First-principles data

Q: What does r²SCAN give for Ag₂Ta₃TeS₆ in Amm2?
A: The Te 5p-band center vs. E_F (occupied states) is -2.80 eV, the S 3p orbital occupancy per atom is 4.5 and the S 3p-band center vs. E_F (occupied states) is -4.06 eV.

Task: estimate the r²SCAN+rVV10 result for La₄RhPtBr₂ in P2/m.
Answer: mean Bader effective charge Q_B of La 1.44 e, mean Bader effective charge Q_B of Rh -1.94 e, mean Bader effective charge Q_B of Pt -2.08 e and mean Bader effective charge Q_B of Br -0.86 e

Q: What does r²SCAN+rVV10 give for C₁₅H₁₁IO₄ in P1̄?
A: The C 2p orbital occupancy per atom is 2.7, the occupied C 2p band center relative to the valence band maximum is -5.09 eV, the H 1s orbital occupancy per atom is 0.7, the occupied H 1s band center relative to the valence band maximum is -5.75 eV, the O 2p orbital occupancy per atom is 4.4 and the occupied O 2p band center relative to the valence band maximum is -4.22 eV.

Q: What does r²SCAN give for SrCuAs₂ in I4/mmm?
A: The imaginary part of the interband dielectric function at 0.5 eV is 35, the imaginary part of the interband dielectric function at 0.75 eV is 20, the imaginary part of the interband dielectric function at 1 eV is 17, the imaginary part of the interband dielectric function at 1.25 eV is 7.0, the imaginary part of the interband dielectric function at 1.5 eV is 3.6 and the imaginary part of the interband dielectric function at 2 eV is 1.8.

Q: What does r²SCAN give for Na₂Sn(CO₃)(SO₄) in P2₁/m?
A: The volume per atom is 14.7 Å^3/atom.

Task: estimate the r²SCAN result for MgCoIrGa in F-43m.
Answer: unscreened plasma frequency 4.85 eV, root mean square (RMS) electron velocity on the Fermi surface 7.13 ×10⁵ m/s and resistivity–mean free path product (ρλ) 15.1 ×10⁻¹⁶ Ω m²

Q: What does r²SCAN+U give for Ba₃Fe₂WO₉ in P3̄m1?
A: The Fe-projected spin moment magnitude from a calculation with spin-orbit coupling is 3.86 μ_B.

Task: estimate the r²SCAN result for YSc2MgPd4 in R-3m.
Answer: mean Bader basin volume V_Bader of Y 14.4 Å3, mean Bader basin volume V_Bader of Sc 11.2 Å3, mean Bader basin volume V_Bader of Mg 5.9 Å3 and mean Bader basin volume V_Bader of Pd 26.0 Å3

Q: What does r²SCAN give for SrZrO₃ in P4mm?
A: The Zr 4d orbital occupancy per atom is 1.8, the occupied Zr 4d band center relative to the valence band maximum is -2.92 eV, the O 2p orbital occupancy per atom is 5.1 and the occupied O 2p band center relative to the valence band maximum is -1.80 eV.

Task: estimate the r²SCAN result for Sc₆GaSi₂ in Immm.
Answer: compression modulus 81 GPa

Task: estimate the r²SCAN result for the 193Ir Mössbauer spectrum of MgZrIr2 in P4/mmm.
Answer: Ir Mössbauer isomer shift with respect to iridium metal 0.56 mm/s

Task: estimate the r²SCAN+rVV10 result for CsNb₂PS₁₀ in Pc.
Answer: m_e* 5.80 m_e

Task: estimate the r²SCAN result for Ba₂Mg₃ZnSn₄ in P4̄m2.
Answer: reflectance (λ = 450 nm) 57 %, reflectance (λ = 550 nm) 52 %, reflectance (λ = 633 nm) 46 % and reflectance (λ = 650 nm) 46 %

Task: estimate the r²SCAN shifted to the HSE06 gap result for LaAcFeN₃ in P2₁/m.
Answer: calculated absorption onset energy minus bandgap 0.37 eV, absorption threshold for vertical transitions at α = 10 μm⁻¹ 2.01 eV, 589 nm absorption coefficient due to k-conserving transitions 15 per μm and ideal solar cell efficiency η (thickness L = 0.5 μm, direct absorption) 22.2 %

Q: What does r²SCAN+rVV10 give for BiSn₄Te₅ in I4/m?
A: The reflectance (λ = 450 nm) is 73 %, the reflectance (λ = 550 nm) is 74 %, the reflectance (λ = 633 nm) is 78 % and the reflectance (λ = 650 nm) is 77 %.

Task: estimate the r²SCAN+U result for MgVP2O7 in C2.
Answer: mean Bader effective charge Q_B of Mg 1.79 e, mean Bader effective charge Q_B of V 1.59 e, mean Bader effective charge Q_B of P 3.91 e and mean Bader effective charge Q_B of O -1.60 e

Task: estimate the r²SCAN result for Hf6RhSb2 in P-62m.
Answer: imaginary part of the interband dielectric function at 0.5 eV 35, imaginary part of the interband dielectric function at 0.75 eV 34, imaginary part of the interband dielectric function at 1 eV 26, imaginary part of the interband dielectric function at 1.25 eV 26, imaginary part of the interband dielectric function at 1.5 eV 31 and imaginary part of the interband dielectric function at 2 eV 21

Q: What does r²SCAN shifted to the HSE06 gap give for K₃Ag₃ZnF₈ in R3̄m?
A: The absorption threshold for vertical transitions at α = 1 μm⁻¹ is 4.64 eV, the calculated absorption onset energy minus bandgap is 0.72 eV, the absorption threshold for vertical transitions at α = 10 μm⁻¹ is 6.81 eV, the 589 nm absorption coefficient due to k-conserving transitions is 0.00 per μm and the ideal solar cell efficiency η (thickness L = 0.5 μm, direct absorption) is 0.0 %.

Task: estimate the r²SCAN+rVV10 result for KTl5Cl6 in C2/m.
Answer: volume per atom 31.9 Å^3/atom

Task: estimate the r²SCAN+rVV10 result for Rb2PbInCl5 in Cmc21.
Answer: zz component of the Pb electric-field-gradient tensor in its principal axis system 6.76 ×10²¹ V/m², lead electric field gradient (EFG) asymmetry parameter 0.66, zz component of the In electric-field-gradient tensor in its principal axis system -6.45 ×10²¹ V/m², indium electric field gradient (EFG) asymmetry parameter 0.32, In quadrupolar coupling magnitude 120 MHz and highest In NQR frequency 19.9 MHz

Q: What does r²SCAN give for Ru₄RhGa₅ in P4/mmm?
A: The mean Bader effective charge Q_B of Ru is -0.58 e, the mean Bader effective charge Q_B of Rh is -0.65 e and the mean Bader effective charge Q_B of Ga is 0.59 e.

Task: estimate the r²SCAN result for Hf6RuAs2 in P-62m.
Answer: Hf 5d orbital occupancy per atom 3.1, Hf 5d-band center vs. E_F (occupied states) -2.14 eV, Ru 4d orbital occupancy per atom 7.3, Ru 4d-band center vs. E_F (occupied states) -2.87 eV, As 4s orbital occupancy per atom 1.5 and As 4s-band center vs. E_F (occupied states) -12.00 eV

Q: What does r²SCAN give for Ta6O in C2/m?
A: The volume per atom is 16.3 Å^3/atom.

Task: estimate the r²SCAN result for ScNiRu2B in P4/mmm.
Answer: real part of the dielectric function at 633 nm 3.1 and ε_2 at 633 nm 24